Simulation summary

compound  symmetry  theory  result
rhombohedral BiRbO₂  R3̄m, rhombohedral  r2SCAN meta-GGA  density 7.29 g/cm³; energy above competing phases 143 meV/atom; cohesive energy 3.50 eV/atom
orthorhombic KRbO  Pnma, orthorhombic  r2SCAN meta-GGA  theoretical band gap 2.3 eV
Hg2SiO4  Fddd  HSE06 hybrid DFT  theoretical least direct gap 3.23 eV; density 7.76 g/cm³; energy above competing phases 8 meV/atom
Cs2Fe2O3Se  P-6m2  r2SCAN meta-GGA  formation energy -1.6 eV/atom